| Formula | Space group | System | Method | Result |
|---|---|---|---|---|
| NaLiSc2S4 | P3m1 | -1.5% biaxial strain in the (0001) plane | WC | calculated smallest direct gap 2.181 eV |
| AlGa2N4Sc | Pmm2 | - | HSE | calculated smallest direct gap 4.002 eV; optical transition energy (median) 8.404 eV |